Simulation summary

crystal & symmetry & functional & average distance from Br to its 2 nearest neighbors [Å] \\
\hline
PbCsI2Br & Cmc2_1, orthorhombic & r2SCAN meta-GGA & 3.084 \\
Li2RbBrCl2 & Immm, orthorhombic & HSE06 hybrid DFT & 2.584 \\